Computed values

compound & symmetry & method & magnetic moment [μB per atom] \\
\hline
CaGeN & #129 & r²SCAN+rVV10 & 0.00 \\
strontium aluminate (SrAl$_2$O$_4$) & #5 & r2SCAN & 0.00 \\
Lu$_2$Fe$_3$O$_7$ & #194 & r2SCAN & 0.00 \\
Hf$_3$AsN & #63 & r2SCAN & 0.00 \\
Ni$_5$Si$_2$ & #66 & r2SCAN & 0.00 \\
Na$_2$MgCl$_4$ & #55 & r2SCAN & 0.00 \\
Sr$_2$Ta$_5$O$_9$ & #123 & r2SCAN & 0.00 \\
Ag$_2$HgSiTe$_4$ & #121 & r2SCAN & 0.00 \\
tetragonal Ag2CuTaTe4 & P-42m & r²SCAN+rVV10 & 0.00 \\
Zr$_2$Mo$_2$C$_3$ & #166 & r2SCAN & 0.00 \\
NaLiB2N2H10 & P-1 & r2SCAN & 0.00 \\
ScAl2F9 & P-3m1 & r2SCAN & 0.00 \\